{"formula": "Cu5Pt2", "sg": "C2/c, no. 15", "case": "(0 0 1) slab, 17.0 Å film", "xc": "MEAM (force field)", "E_surf [J/m2]": 1.87}
{"formula": "AlWC2", "sg": "P3m1, no. 156", "case": "B_C defect (next to 1 Al and 3 W), 1 in 18", "xc": "BLYP", "density of electronic states g(E) within roughly 0.4 eV on either side of the Fermi level [states/eV per atom]": 0.380}